First-principles data

Σ5(210) grain boundary in Cu with S at interstitial site 1 (3-fold supercell); PET-MAD (a learned potential); mean segregation energy ΔE_seg per point defect: -0.686 eV; GB expansion eGB: 0.616 Å
O-segregated Σ11(113) GB of Cu (2× cell, interstitial position 1); r²SCAN (relaxing); mean segregation energy ΔE_seg per point defect: -0.689 eV; grain boundary formation energy: -0.161 J/m^2; GB expansion eGB: 0.434 Å
a (11-24) grain boundary in Ru with S for its tight atom; PET-MAD (a learned potential); mean segregation energy ΔE_seg per point defect: -0.601 eV; grain boundary formation energy: 1.40 J/m^2; GB expansion eGB: 0.685 Å